crystal	symmetry	case	theory	remark	result
Ca<sub>3</sub>FO<sub>4</sub>V	I4/mcm, #140	-	PBE+U	-	highest spin magnetic moment among all atomic sites 1.800 Bohr magnetons
CNTaV	P31m, #157	under uniaxial strain of -0.75% in the [11-20] direction	DFT-PBEsol	-	density of states N(E) averaged over approximately E<sub>F</sub> ± 0.4 eV 0.603 states/eV per atom; energy relative to the unstrained structure 0.903 meV per atom; uniaxial stress σ (positive in tension) -3.752 GPa
ordered AlP<sub>0.25</sub>As<sub>0.75</sub>	Pmm2, #25	-	DFT-PBEsol	-	frequency of the lowest Γ-point optical mode (negative values denote imaginary frequencies) 84.15 cm-1
HfO<sub>8</sub>SrTa<sub>2</sub>	Cm, #8	(001) in-plane biaxial strain of +1.5%, no out-of-plane cell relaxation	DFT-PBE	-	electron band mass 1.24 m_e
VSnTe4	P-3m1	-	PBE+D3(BJ)	-	density of states N(E) averaged over approximately E<sub>F</sub> ± 0.4 eV 0.750 states/eV per atom; spin polarization near E<sub>F</sub> 43.44 %; highest spin magnetic moment among all atomic sites 1.514 Bohr magnetons
Cs<sub>2</sub>F<sub>6</sub>FeLi	P-3m1, #164	-	AM05	-	atomic volume 17.7 A^3/atom
Cd<sub>8</sub>SSe<sub>4</sub>Te<sub>3</sub>	P3m1, #156	-	rSCAN	-	calculated bandgap energy 0.38 eV
Mg<sub>2</sub>O<sub>6</sub>ScTa	Pmm2, #25	-	DFT-PBEsol	-	electron band mass 0.49 m_e
AlB<sub>4</sub>Hf	Pmmm, #47	-	DFT-PBE	-	mass per unit volume 7.425 g/cm3; mean nearest-neighbour (NN) spacing 1.983 Å; lattice parameter along the a axis 3.093 Å; lattice constant b 3.395 Å; unit-cell parameter c 5.297 Å; ⟨d⟩ from the Hf site to its 12 NNs 2.468 Å
AlAs<sub>3</sub>Ga<sub>2</sub>	Imm2, #44	-0.8% (001) biaxial strain	GFN1-xTB (tight binding)	without LO-TO splitting	highest Γ-point phonon frequency 331 cm-1
TaS2	-	sheet, on the lattice of TaSe2	DFT-PBEsol	-	workfunction 5.11 eV
O<sub>6</sub>ReW	Fm-3m, #225	-	DFT-PBE	-	density of states N(E) averaged over approximately E<sub>F</sub> ± 0.4 eV 0.158 states/eV per atom